DFT results

Task: estimate the PBE result for rhombohedral ordered Zr0.5Ti0.5N (space group R-3m, No. 166).
Answer: density of states within about 0.2 eV of the Fermi level 0.406 states/eV per atom, mean Fermi velocity 6.595 10⁵ m/s and energy relative to the P-6m2 structure -86.28 meV/atom

Task: estimate the LDA result for PbTi2SnSe6 (space group P4/mmm) (remark: doubtful).
Answer: density of states within about 0.2 eV of the Fermi level 0.494 states/eV per atom

Q: What does LDA give for V2O5 (space group I4/mmm) (at 1.5 GPa)?
A: The density of states within about 0.2 eV of the Fermi level is 0.310 states/eV per atom.

Q: What does PBE give for hexagonal Os3Ga intermetallic (space group P63/mmc, No. 194) (remark: doubtful: the average over energy may be far from the value at the Fermi level itself, and can even change the other way)?
A: The density of states within about 0.2 eV of the Fermi level is 1.192 states/eV per atom.

Task: estimate the PW91 result for beta-AlCo.
Answer: density of states within about 0.2 eV of the Fermi level 0.447 states/eV per atom and mean Fermi velocity 3.052 10⁵ m/s

Task: estimate the RPBE result for TaNbNi2Al4 (space group Cm) (at 7.5 GPa).
Answer: density of states within about 0.2 eV of the Fermi level 0.778 states/eV per atom

Task: estimate the PBE result for Cd2PbP2 (space group P-4m2) (on the lattice of Mg2PbP2).
Answer: density of states within about 0.2 eV of the Fermi level 0.446 states/eV per atom

Task: estimate the SCAN result for half-Heusler MgPtSb (space group F-43m).
Answer: density of states within about 0.2 eV of the Fermi level 0.408 states/eV per atom and mean Fermi velocity 8.134 10⁵ m/s

Q: What does LDA give for Sr2NbTiO6 (space group P4/mmm) (+6.75% shear strain between [110] and [001])?
A: The density of states within about 0.2 eV of the Fermi level is 0.182 states/eV per atom, the energy relative to the unstrained cell is 15.34 meV/atom and the shear stress is 6.053 GPa.

Task: estimate the r²SCAN result for hexagonal Sc2TlPAs2 (space group P-6m2, No. 187).
Answer: density of states within about 0.2 eV of the Fermi level 0.291 states/eV per atom

Q: What does rSCAN give for cubic gold (space group Fm-3m, No. 225)?
A: The density of states within about 0.2 eV of the Fermi level is 0.262 states/eV per atom and the mean Fermi velocity is 14.47 10⁵ m/s.

Task: estimate the PBE result for Mo2Ru3Ag3 (space group Amm2) (+5.4% shear strain between [001] and [010]).
Answer: density of states within about 0.2 eV of the Fermi level 0.671 states/eV per atom

Task: estimate the WC result for tetragonal MgAuBi intermetallic (space group P4/nmm, No. 129).
Answer: density of states within about 0.2 eV of the Fermi level 0.240 states/eV per atom

Task: estimate the PBEsol result for orthorhombic Ta2CoCu intermetallic (space group Amm2, No. 38).
Answer: density of states within about 0.2 eV of the Fermi level 0.974 states/eV per atom and mean Fermi velocity 1.889 10⁵ m/s

Q: What does PBE+rVV10L give for monoclinic CoPdSi2 (cobalt palladium silicide) (space group P21, No. 4) ((001) biaxial strain, ε_∥ = -4.5%, ε_⊥ = 0)?
A: The density of states within about 0.2 eV of the Fermi level is 0.366 states/eV per atom.

Task: estimate the MS2 result for trigonal TaWMo3As5 (tantalum tungsten molybdenum arsenide) (space group P3m1, No. 156).
Answer: density of states within about 0.2 eV of the Fermi level 0.428 states/eV per atom

Task: estimate the PBE+U result for tetragonal Y2AuO4 (yttrium gold oxide) (space group I4/mmm, No. 139) (remark: doubtful).
Answer: density of states within about 0.2 eV of the Fermi level 0.059 states/eV per atom

Q: What does revTPSS give for tetragonal TaSbS5 (space group I4mm, No. 107)?
A: The density of states within about 0.2 eV of the Fermi level is 0.420 states/eV per atom.

Q: What does PBE+D3(BJ) give for orthorhombic AlP3N4 (space group Imm2, No. 44)?
A: The density of states within about 0.2 eV of the Fermi level is 0.231 states/eV per atom.

Task: estimate the rev-vdW-DF2 result for trigonal TaMoS3Se (space group P3m1, No. 156).
Answer: density of states within about 0.2 eV of the Fermi level 0.418 states/eV per atom

Q: What does r²SCAN give for orthorhombic ordered Hf0.75Zr0.25N (space group Cmmm, No. 65)?
A: The density of states within about 0.2 eV of the Fermi level is 0.314 states/eV per atom.

Task: estimate the LDA result for FePtNi2 (space group R-3m).
Answer: density of states within about 0.2 eV of the Fermi level 1.049 states/eV per atom, mean Fermi velocity 3.249 10⁵ m/s, spin polarisation near the Fermi level -61.78 % and largest spin moment on one atom 2.619 μB

Q: What does PBEsol give for rock-salt NbC (space group Fm-3m) (on the lattice of NbN)?
A: The density of states within about 0.2 eV of the Fermi level is 0.342 states/eV per atom and the mean Fermi velocity is 8.493 10⁵ m/s.

Q: What does LDA give for Ba2TiVS6 (space group P-3m1) (-0.75% biaxial strain in the (11-20) plane) (remark: doubtful: the k-mesh, or the interpolation on it, may be too coarse)?
A: The density of states within about 0.2 eV of the Fermi level is 0.323 states/eV per atom.

Task: estimate the r²SCAN result for Ti2CN (space group P4/mmm).
Answer: density of states within about 0.2 eV of the Fermi level 0.303 states/eV per atom and mean Fermi velocity 6.289 10⁵ m/s

Task: estimate the PBEsol result for hexagonal ordered Mn2In0.5Al0.5C (space group P-6m2, No. 187).
Answer: density of states within about 0.2 eV of the Fermi level 0.675 states/eV per atom, spin polarisation near the Fermi level -14.12 % and largest spin moment on one atom 1.906 μB

Q: What does r2SCAN+D3(BJ) give for Mg4PbP2Bi2 (space group P4/mmm)?
A: The density of states within about 0.2 eV of the Fermi level is 0.560 states/eV per atom.

Q: What does PBE give for Ru2Co2PtAl5 (space group P4mm) (+1.2% uniaxial strain along [001])?
A: The density of states within about 0.2 eV of the Fermi level is 0.414 states/eV per atom, the spin polarisation near the Fermi level is 5.47 %, the largest spin moment on one atom is 0.363 μB, the energy relative to the unstrained cell is 1.315 meV/atom and the uniaxial stress, positive in tension is 2.800 GPa.

Task: estimate the PBE result for hexagonal close-packed aluminum.
Answer: density of states within about 0.2 eV of the Fermi level 0.420 states/eV per atom and mean Fermi velocity 14.66 10⁵ m/s

Task: estimate the LDA result for D022 TiAl3 (space group I4/mmm) (at 4.5 GPa).
Answer: density of states within about 0.2 eV of the Fermi level 0.413 states/eV per atom and mean Fermi velocity 4.712 10⁵ m/s

Task: estimate the LDA (VWN) result for 1T-TiSSe.
Answer: density of states within about 0.2 eV of the Fermi level 0.250 states/eV per atom and mean Fermi velocity 3.553 10⁵ m/s

Task: estimate the revPBE result for B2 AuCd ((110) biaxial strain, ε = -0.5%).
Answer: density of states within about 0.2 eV of the Fermi level 0.245 states/eV per atom and mean Fermi velocity 15.17 10⁵ m/s